DFT results

Compound  Symmetry  Case  Method  Remark  E_vac − EF [eV]
RhIr₈  -  slab model of the (100) surface, about 8 Å thick ({110} on the underlying cubic axes)  vdW-DF-cx  -  5.13
(100) SnNi₂La₂ surface  P4/mbm  3.7 Å film  r2SCAN  -  2.32
(110) NbTi₂Sb surface  P4/mmm  4.9 Å film  r2SCAN  -  4.29
(110) Cu₂YMg surface  Fm3̄m  4.6 Å film  r2SCAN+D3(BJ)+SOC  -  3.15
(101̄0) C14 Cr₂Ti surface  P6₃/mmc  8.4 Å film  LDA  -  3.86
(112̄0) ZrCrCN surface  R3m  6.3 Å film  HSE06  not the ground state; doubtful  2.94
Cu₅NiPt₄  -  slab model of the (100) surface, about 13 Å thick (on the ordered crystal's own axes), with Co for the outermost Cu  BLYP  -  4.23
Ru₂Mo  -  slab model of the (0001) surface, about 13 Å thick, with Fe for the outermost Ru  PBEsol+SOC  -  4.47
(110) ZrYN₂ surface  P4/mmm  7.0 Å film  WC  -  1.76
(001) Ag₂Gd surface  I4/mmm  13.9 Å film  r2SCAN  -  4.30
(100) BiGaSr surface  Pnma  12.5 Å film  rev-vdW-DF2  -  3.98
tungsten ditelluride  -  antimony on the tellurium site in a sheet, 1 in 24  HSE06  doubtful  4.96
Ru3Ga2Al  -  (010) film, about 13 Å thick ({110} on the underlying cubic axes), with In for the outermost Ga  r2SCAN  -  4.41
GaY₂Si₂  -  slab model of the (100) surface, about 8 Å thick (on the ordered crystal's own axes), with La for the outermost Y  HISS  -  2.93
(101) Ti₅GeSb₂ surface  I4/mcm  6.9 Å film  PBEsol  -  3.84
(101̄0) Cu₂AuY₃Mg₃ surface  P6̄2m  12.8 Å film  HSE06  -  3.07